Simulation summary

According to PET-OMat-S (machine-learned potential), the (10-10) surface of Ti2CN in R-3m (3.5 Å film) has a γ_surf of 2.64 J m⁻².

According to r²SCAN+rVV10, the (11-20) facet of InGaN2 in P3m1 (film thickness 10.1 Å) (remark: doubtful: it includes the strain energy of another functional's geometry) has a γ_surf of 1.62 J m⁻².

At the PBE level, the (0001) facet of hexagonal tantalum disilicide (film thickness 6.6 Å) shows a γ_surf of 2.33 J m⁻².

According to MEAM (force field), the (110) surface of Co3Pd2 in I4/mmm (7.4 Å film) has a γ_surf of 2.12 J m⁻².